{"formula": "monoclinic InGaAl2N3P", "sg": "Pm, monoclinic", "xc": "GGA-PBEsol", "mean distance between the phosphorus site and the 4 closest atoms [Å]": 2.312}
{"formula": "monoclinic InAl3N2P2", "sg": "Cm, monoclinic", "xc": "r²SCAN", "mean distance between the phosphorus site and the 4 closest atoms [Å]": 2.351}